## copper monotelluride, 2D slab
PBEsol results
E_vac − E_F: 4.40 eV